Simulation summary

YO2 (C2/m) by LDA (remark: doubtful: it includes the strain energy of another functional's geometry) -> formation energy -3.37 eV per atom